Simulation summary

formula, case, method, remark, quadrupole coupling C_Q of ⁷¹Ga [MHz]
InGaZnO₄ in the amorphous state, "Ga atom (bonded to 4 O at 1.83 to 1.86 Å) (the lower in coupling of 2 such), quenched structure 8, no defects", LAK on r2SCAN geometries, such values missed their lab check; a learned potential made the glass, 11.8